DFT results

* MnPtNi$_4$ (space group P2/m, monoclinic): r²SCAN total magnetic moment per atom 1.2 μB per atom
* Ta8VCrC8 (space group P4/m): r²SCAN total magnetic moment per atom 0.1 μB per atom
* (11$\bar{2}$0)-oriented Co$_4$PdNi surface (space group P3m1, trigonal), 5.1 Å film: HSE (remark: doubtful: the run may have ended in a false, metastable or unconverged electronic or spin state) total magnetic moment per atom 1.6 μB per atom
* GdPdSb (space group P63mc), (10-10) surface, 3.9 Å film: PBEsol+U+SOC total magnetic moment per atom 2.4 μB per atom
* (11$\bar{2}$0)-oriented IrCo$_2$ surface (space group P$\bar{6}$m2, hexagonal), 7.8 Å film: HSE (remark: not the ground state; doubtful: the run may have ended in a false, metastable or unconverged electronic or spin state) total magnetic moment per atom 1.5 μB per atom
* (100)-oriented Ni$_2$Ge$_3$O$_8$ surface (space group C2/m, monoclinic), 9.4 Å film: HSE total magnetic moment per atom 0.3 μB per atom
* CrRhAs (space group P$\bar{6}$2m, hexagonal): GGA-PBEsol (remark: not the ground state) total magnetic moment per atom 1.1 μB per atom
* (11$\bar{2}$0)-oriented CsCrTe$_2$ surface (space group R$\bar{3}$m, rhombohedral), 4.1 Å film: PBEsol+SOC total magnetic moment per atom 0.8 μB per atom
* Fe$_6$InGaB (space group P$\bar{6}$, hexagonal): GGA-PBEsol total magnetic moment per atom 1.5 μB per atom
* (11$\bar{2}$0)-oriented Ir$_3$Co surface (space group R$\bar{3}$m, rhombohedral), 5.4 Å film: GGA-PBEsol total magnetic moment per atom 0.5 μB per atom
* VSnSSe$_3$ (space group Pm, monoclinic), two-dimensional crystal, 2 layers: LDA total magnetic moment per atom 0.1 μB per atom
* FeZn2 (space group I4/mmm), (110) surface, 7.3 Å film: r²SCAN total magnetic moment per atom 0.9 μB per atom